formula	system	functional	remark	activation energy of the defect diffusion coefficient, charge +1, 100–400 °C [eV]	log10 of the frequency factor D_0 for diffusion in cm²/s, charge +1, 100–400 °C
H interstitial in amorphous InGaZnO4 (cooling rate 3 K/ps)	168-atom supercell, sample 5	r²SCAN + transition-state theory	a learned potential made the glass; the activation energy is too high, to judge by measurements	1.02	-1.7